At the r²SCAN+rVV10 level, VPdCuP2 (space group P21/m) shows a formation energy of -0.54 eV/atom.

According to r²SCAN+rVV10, Sr2MgPbO (space group P4/mmm) has a formation energy of -1.44 eV/atom.

At the r2SCAN level, Y2HfSi (space group I4/mmm) shows a volume of 26.0 Å³/atom.

According to r2SCAN, Ba2Ca3O5 (space group P21/m) has a net magnetic moment of 0.00 μB/atom.

At the r2SCAN level, Ti7V6N13 (space group R-3) shows a volume of 9.3 Å³/atom.

At the r2SCAN level, Ca2GaNbN4 (space group I-4) shows a volume of 14.7 Å³/atom.

At the r2SCAN level, LaTi4Pd2 (space group Pmmn) shows a volume of 19.2 Å³/atom.

According to r²SCAN+U, Ba3Ni2O5 (space group Cmme) has a formation energy of -2.12 eV/atom.

At the r2SCAN level, Sc2In2N3 (space group P-3m1) shows a volume of 13.8 Å³/atom.

According to r2SCAN, Rh4Ga2P (space group P4/mmm) has a bulk modulus of 218 GPa.

According to r2SCAN, Cs2KAs (space group F-43m) has a shear modulus of 6 GPa and a Young's modulus of 15 GPa.

According to r2SCAN, the (11-26) Ca3As2 surface (space group R-3c) (remark: perhaps lowered by a distortion) has a surface energy of 0.63 J/m2.

As measured, OsP2 (Pnnm) has a band gap of 1.2 eV (C18). At the HSE06 level, marcasite-type OsP2 shows a calculated band gap of 1.42 eV.

According to r²SCAN+U, Mo2Si2O7 (space group P21/c) has a largest atomic moment of 1.76 μB, a magnetisation of 0.00 T and a lead of parallel spins over the best other order of -4 meV per magnetic atom.

According to r2SCAN, Al7C (space group R-3) (spin polarization neglected) has a formation energy of 0.16 eV/atom.

According to r²SCAN+rVV10, TlBiTe2 (space group R-3m) has a volume of 34.7 Å³/atom.

At the r²SCAN+U level, Mo2O3(OH) (space group P1) shows a net magnetic moment of 0.00 μB/atom.

According to r2SCAN, PaNiAg4 (space group Pmmn) (remark: the magnetic order is undecided) has a largest atomic moment of 0.31 μB, a magnetisation of 0.02 T, a size of the spin polarisation at Fermi level of 4 % and a lead of parallel spins over the best other order of 0.0 meV per magnetic atom.

At the r2SCAN level, Y2Mn3Ge (space group R-3m) shows a largest atomic moment of 3.85 μB, a magnetisation of 0.00 T, a size of the spin polarisation at Fermi level of 0.00 % and a lead of parallel spins over the best other order of -87 meV per magnetic atom.

According to r²SCAN+U, LiMnF4 (space group I41md) (remark: not an altermagnet) has a spin polarisation of a current along its best direction of 0.00 %, a largest altermagnetic splitting of 0.00 eV and a mean altermagnetic splitting of 0.000 eV.

According to PBEsol, Fe7Al8 (space group P4/mmm) has a formation energy of -0.31 eV/atom.

At the r²SCAN+rVV10 level, AgNiPS4 (space group Pnma) shows a largest atomic moment of 1.34 μB, a magnetisation of 0.00 T and a lead of parallel spins over the best other order of -115 meV per magnetic atom.

At the r²SCAN+U+rVV10 level, YCoTiI7 (space group P-1) shows a density of 4.79 g/cm³ and an energy above competing phases of 62 meV/atom.

At the r²SCAN+rVV10 level, K2ReCl2F4 (space group P-1) shows a calculated least direct gap of 2.10 eV.

At the r2SCAN level, CsFeMoO5 (space group Pnma) shows a shear modulus of 10 GPa and a Young's modulus of 27 GPa.

According to r²SCAN+U, ZrTiVO6 (space group Pca21) has a formation energy of -3.20 eV/atom.

According to r²SCAN+rVV10, RuSiO5 (space group C2/c) has a density of 4.06 g/cm³, an energy above competing phases of 238 meV/atom, a cohesive energy of 5.29 eV/atom and a states at Fermi level of 0.35 per eV per atom.

At the r²SCAN+U level, BaCuO2 (space group Cmcm) shows a shear modulus of 36 GPa and a Young's modulus of 95 GPa.

According to r2SCAN, Ir5Bi (space group P-3) has a density of 17.74 g/cm³, an energy above competing phases of 48 meV/atom, a cohesive energy of 6.28 eV/atom and a states at Fermi level of 0.74 per eV per atom.

According to r²SCAN with spin-orbit coupling, self-consistent, Fe3Ni (space group P63/mmc) has a self-consistent anisotropy constant K in r2SCAN of 0.21 MJ/m³ and a self-consistent anisotropy energy per magnetic atom in r2SCAN of 0.016 meV.

According to r2SCAN, Tb2MgS4 (space group Cmc21) has a volume of 21.8 Å³/atom.

At the r2SCAN level, Sc4Fe2NiBe (space group R-3m) shows a shear modulus of 50 GPa and a Young's modulus of 125 GPa.